First-principles data

extra H atom at an interstitial site near the amorphous Al2O3/amorphous InGa3Zn2O8 interface, depth of 5.7 Å in amorphous Al2O3 from interface 2, 1 O neighbor(s) in charge state +1, 2 Al neighbor(s) in charge state -1 | TASK (remark: one site in one model; one charge is only metastable; the same calculation in HSE06 missed its lab check) | defect level (+1/0) above EV of a-InGa3Zn2O8: 4.89 eV
missing O atom with N added, near the boundary of amorphous HfO2 on amorphous InGa3Zn2O8, z = 0.2 Å into amorphous HfO2, with z = 0 at interface 1 | DFT-HSE06 (remark: one site in one model; one charge is only metastable; the glass itself may hold the carrier; includes a wider rearrangement of the stack; its depth differs with its charge; this method missed its lab check) | defect level (+2/+1) above EV of a-InGa3Zn2O8: 3.35 eV | defect level (+1/0) above EV of a-InGa3Zn2O8: 3.29 eV